According to r²SCAN+SOC, orthorhombic Cs2Pb2I4ClBr (space group #38) (remark: doubtful: the cell and its end members may not have kept one structure) has an enthalpy of mixing ΔH_mix from the Amm2 end members Cs2Pb2Cl5Br and Cs2Pb2I5Br of 6.500 meV atom⁻¹.